HSE06 hybrid DFT gives CSi3 (P-3m1) a calculated band-gap energy of 0.0 eV.
DFT-LDA predicts that PdAl2 (Fm-3m, cubic) (+3.6% (001) biaxial strain) has a lowest optical-branch frequency at the BZ center (negative for an imaginary mode) of 226.5 cm-1.
r2SCAN meta-GGA gives ordered Ti2In0.5Ga0.5 (C2/m, monoclinic) (remark: doubtful: it relaxed to a cell whose proportions differ from the given one's by over 8%; without LO-TO splitting) a highest Γ-point phonon frequency of 297 cm-1.
DFT (PBEsol) predicts that LuInOS (Cmme, orthorhombic) has a density of states N(E) averaged over approximately E_F ± 0.2 eV of 0.288 states/eV per atom.
r²SCAN+SOC predicts that Ti3C2 (P-3m1, trigonal) has an atomic volume of 12 Å^3/atom.
r²SCAN+SOC gives SrLuCuSe3 (Cmcm, orthorhombic) a formation energy from the elements of -1.8 eV atom⁻¹.
SevenNet-0 (machine-learned potential) predicts that Ba2Mg3Zn (R-3m) has a formation energy from the elements of -0.1 eV atom⁻¹.
HSE06 hybrid DFT predicts that CsAlS2 (C2/c, monoclinic) (ε_[010] = +1.6%, uniaxial) has a calculated band-gap energy of 4.4 eV.
DFT (PBEsol) predicts that SnGe2Te3 (Cm, monoclinic) has an atomic volume of 28 Å^3/atom.
DFT (PBEsol) gives monoclinic AlNbO4 (C2/m, monoclinic) ([010] axis strained by +3%, remaining dimensions unchanged) (remark: without LO-TO splitting) a highest Γ-point phonon frequency of 905 cm-1.
r2SCAN meta-GGA predicts that Al2SiS (I-42d, tetragonal) has a directional harmonic mean hole mass ⟨1/m_h*⟩⁻¹ of 0.597 m₀, a Voigt–Reuss–Hill shear modulus of 38.78 GPa, an E_Hill of 98.62 GPa, an elastic modulus C11 of 103.8 GPa and an elastic modulus C12 of 58.87 GPa.
r2SCAN meta-GGA gives Li3PTeSe3 (Cm, monoclinic) (remark: without LO-TO splitting) a highest Γ-point phonon frequency of 426 cm-1.
AM05 predicts that ZrNbVW (F-43m, cubic) (in the TiNbVW lattice) has a density of states N(E) averaged over approximately E_F ± 0.2 eV of 1.361 states/eV per atom and an avg. Fermi velocity v_F of 4.568 10⁵ m/s.
HSE06 hybrid DFT predicts that Cs2LiAlCl6 (Fm-3m) (+2.25% biaxial strain in the (111) plane) has a calculated E_g (direct) of 5.249 eV, an E_strained − E_unstrained of 3.911 meV/atom and an average in-plane stress (σ_xx + σ_yy)/2 (tensile > 0) of 1.007 GPa.
DFT (PBEsol) predicts that Mn3InC (Pm-3m, cubic) has an atomic volume of 11 Å^3/atom.
HSE06 hybrid DFT predicts that ordered Mg0.5Cd0.5S0.5Se0.5 (P6_3mc, hexagonal) has a calculated band-gap energy of 2.3 eV.